Simulation summary

| formula | system | theory | remark | result |
|---|---|---|---|---|
| W(001)/Hf0.5Zr0.5O2 (orthorhombic)/W(001) + 6.0 O/nm² | H on O's site (1.1 Å outside the electrode's outer plane that the polarization points towards; nearest its centre are H at 0.0 Å, W at 2.0 Å and W at 2.0 Å) in a stack | PBEsol on r2SCAN geometries | atoms' shifts narrowly missed their lab check; one small model of the interface; the stack has a lower, rebuilt form; includes a wider rearrangement of the stack | initial-state W 4f XPS shift produced by the defect at a single atomic site 3.5 Å from its center 0.04 eV; initial-state W 4f XPS shift produced by the defect at a single atomic site 3.6 Å from its center 0.06 eV; initial-state O 1s XPS shift produced by the defect at a single atomic site 3.6 Å from its center 0.28 eV; initial-state Zr 3d XPS shift produced by the defect at a single atomic site 3.9 Å from its center 0.05 eV |
| monoclinic-phase HfO2(010) capacitor with W(110) electrodes and 5.6 excess O atoms per nm² | interstitial O (3.5 Å into the electrode from the electrode's outer plane; nearest its centre are O at 0.0 Å, W at 2.0 Å and W at 2.0 Å) in a stack | PBEsol on r2SCAN geometries | atoms' shifts narrowly missed their lab check; one small model of the interface | defect-induced initial-state W 4f binding-energy shift for one atom 2.0 Å from the defect center (3rd highest value among 3 site types at that distance) -0.01 eV; initial-state W 4f core-level shift (CLS) in binding energy due to the defect for a single atom at 2.0 Å from its centre (2nd highest in value of 3 inequivalent sites there) 0.08 eV; defect-induced W 4f core-level binding energy shift (initial-state approximation, single atom at 2.0 Å from the defect centre, highest-valued of 3 groups there) 0.25 eV; initial-state W 4f XPS shift produced by the defect at a single atomic site 2.2 Å from its center 0.35 eV; initial-state W 4f XPS shift produced by the defect at a single atomic site 2.3 Å from its center 0.29 eV; initial-state W 4f XPS shift produced by the defect at a single atomic site 2.7 Å from its center 0.04 eV |